Computed values

formula, symmetry, system, theory, remark, total spin moment per cell [μ_B], largest on-site spin moment [μ_B]
cubic ordered Cd0.75Zn0.25S, P-43m, "neutral Cd vacancy, calculated in a cell of 32 atoms", PBE, "doubtful: the moment doesn't fit the electron count, so bands are partly filled on this k-mesh", 0.889, 0.100